First-principles data

Formula & Space group & Case & Theory & Calculated bandgap [eV] \\
\hline
NiO2F2 & P-1 & - & GW (G0W0 from r2SCAN) & 2.23 \\
HfPd2Si (hafnium palladium silicide) & P63/mmc & - & HISS & 0.00 \\
HfPtSe3Te & P3m1 & -0.75% biaxial strain in the (0001) plane & DFT (r2SCAN) & 0.18 \\
intermetallic LaY4Cd & P4/mmm & - & SG4 & 0.00 \\